Simulation summary

With rev-vdW-DF2, we obtain for Ru(chd) adsorbed on Ru(0001) precovered with 7.5 CO per nm² (1.59 nm² cell, chd: 1,3-cyclohexadiene) a shortest bond from adsorbate Ru to surface Ru of 2.33 Å, a longest Ru-C bond length within the adsorbate of 2.25 Å and a longest C-C bond length within the adsorbate of 1.55 Å.
Calculations on interstitial H next to interstitial H in BN (space group F-43m) (in its lowest form at each charge) with DD-r2SCAN (remark: not checked against measurements) yield a lowest principal value of the elastic dipole (positive if it expands the crystal) (charge 0) of 12.9 eV, a middle principal value of the elastic dipole (positive if it expands the crystal) (charge 0) of 12.9 eV and a highest principal value of the elastic dipole (positive if it expands the crystal) (charge 0) of 31.5 eV.
Calculations on asymmetric high-angle Σ27 GB in fcc Rh (35.4°) with (1 -4 1) and (-11 -4 5) terminating planes and interstitial O (site ranked 104 of 146 by stability with a machine-learned interatomic potential (1 = most stable), 1.09 solute atoms/nm²) with r²SCAN yield a shortest O-Rh distance of 1.97 Å, a Bader charge of the O solute of -0.87 e and a Voronoi volume of the O solute of 11.2 Å³.
Calculations on single Pb adatom on freestanding single-layer h-BN with an B-centred tetravacancy (central B and its three neighbours removed) (at its adsorption site) with r2SCAN+rVV10 yield a Bader charge of Pb of 0.36 e, a Hirshfeld moment of Pb of 0.99 μB, a net spin moment of 2 μB and a shortest Pb-B distance of 3.03 Å.
With HSE, we obtain for phosphorus ad-atom on a single freestanding sheet of 2H-phase MoTe2 (remark: such sites, shapes and spins missed their lab check) a distance from the P atom to its nearest neighbour, Te (charge -1) of 2.28 Å, a height of the P atom above the sheet's outer atomic plane (charge -1) of 2.22 Å and a Bader charge of the P atom (charge -1) of -0.42 e.
With transition-state theory on r2SCAN+rVV10, we obtain for the reaction MoCl5 → MoCl4* + Cl* at a full inhibitor layer of acetic acid (bound by AcOH → C2H3O2* + ½ H2; 7.2 per nm²) on clean (111) facet of Pt (1.67 nm² supercell, gas pressure 10 Pa) (remark: not checked against measurements; a surface atom is drawn up, over an unknown barrier; an inhibitor lifts off the surface, over an unknown barrier; an unconfirmed saddle; each molecule is taken to wait as the bound ion; includes a rearrangement of the surface; the inhibitors move aside, over an unknown barrier; with estimated vibrations) a log10 of the reverse rate constant in s⁻¹ (400 °C) of 5.4.
With r²SCAN, we obtain for a Ga atom (neighbours O at 1.85, 1.85 and 1.88 Å; nearest metal Zn at 2.79 Å; 1.74 Å from the defect) with the most spin in its sphere at an O vacancy (charge +1; the missing O was bonded to 1 Ga and 2 Zn; nearest metals Zn at 1.7 Å, Ga at 1.7 Å, Zn at 2.3 Å, Zn at 2.6 Å and Ga at 3.3 Å) in amorphous InGaZnO_x (In/Ga/Zn molar ratio 1/3/6) (remark: a learned potential made the glass; this form is never the stable one in HSE06) a net s spin on the atom (in its PAW sphere) of 0.077 electrons, a net p spin on the atom (in its PAW sphere) of 0.101 electrons and a net d spin on the atom (in its PAW sphere) of 0.007 electrons.
With HSE, we obtain for a vacancy on the O sublattice in IGZO (space group P2/m, monoclinic) (cations ordered, O site, first shell of 3 In + 1 Zn with mean distance 2.12 Å, m_tot = 1 μB at q = +1 and 0 μB at q = 0, metastable (not lowest-energy) state at q = 0) (remark: one charge is never the lowest (negative U)) a mass-weighted displacement ΔQ between the charge states (+1/0) of 5.86 amu^½ Å and a largest displacement of an atom between the charge states (+1/0) of 0.61 Å.